DFT results

Within r2SCAN, La3In4Ge2 (space group C2/m) is found to have a ⟨d⟩ from the In site to its 3 NNs of 2.764 Å.